First-principles data

Q: What does GGA-PBE give for a vanadium dopant on a Mo site in hexagonal MoP₂ (P6₃/mmc) (1 of 8 replaced)?
A: The theoretical gap between filled and empty levels is 0.000 eV.

Q: What does GGA-PBE give for C_Ge (site 2 of 5) in monoclinic SnGe₅Se₂Te₄ (Cm) (C doping level: 20%)?
A: The theoretical gap between filled and empty levels is 0.000 eV.

Q: What does GGA-PBE give for Ga_Si (site 2 of 4) in orthorhombic ordered Ge₀.₃Si₀.₇ (Imm2) (Ga doping level: 14.3%)?
A: The theoretical gap between filled and empty levels is 0.000 eV.

Task: estimate the revPBE+D3(BJ) result for BaCa2PbO (P4/mmm).
Answer: theoretical gap between filled and empty levels 0.000 eV